{"formula": "tetragonal ZnRhCrO₄", "sg": "#95", "xc": "PBE+U", "enthalpy of formation [eV/atom]": -1.8}
{"formula": "orthorhombic In₂Al₂AsSb₃", "sg": "#25", "xc": "PET-OMAD-S (machine-learned potential)", "Debye temperature ΘD from the average sound velocity [K]": 232.8}
{"formula": "orthorhombic SnSi₃O₈", "sg": "#65", "xc": "PBEsol", "remark": "without LO-TO splitting", "maximum zone-center phonon frequency (no LO-TO splitting) [cm-1]": 890}
{"formula": "cubic YFeNi₄Se₈", "sg": "#216", "xc": "PBE+rVV10L", "density of states within about 0.4 eV of the Fermi energy [states/eV per atom]": 0.636, "electron spin polarization in an energy window around EF [%]": 29.44, "maximum local spin moment [μ_B]": 2.932}
{"formula": "rhombohedral BaAl₂ZrO₆", "sg": "#155", "case": "at a pressure of 4 GPa", "xc": "PET-OMAD-S (machine-learned potential)", "lowest zone-center optical phonon frequency (negative if imaginary) [cm-1]": -253.7}
{"formula": "orthorhombic HfZrN", "sg": "#65", "xc": "PBE", "a [Å]": 7.545, "b-axis lattice constant [Å]": 7.685, "unit-cell parameter c [Å]": 3.280, "mass density [g cm⁻³]": 9.910, "average distance from each atom to its closest neighbor [Å]": 2.247, "shortest bond length from Zr to its first coordination sphere [Å]": 2.269}
{"formula": "VBrCl", "sg": "Cm", "case": "at 1.5 GPa", "xc": "PBE+D3(BJ)", "longest center-to-vertex distance in the Cl coordination polyhedron [Å]": 2.463, "ΔV/V0 [%]": -5.219}
{"formula": "monoclinic ZrPtSe₂Te₂", "sg": "#10", "xc": "rVV10", "density of states within about 0.2 eV of the Fermi energy [states/eV per atom]": 0.322}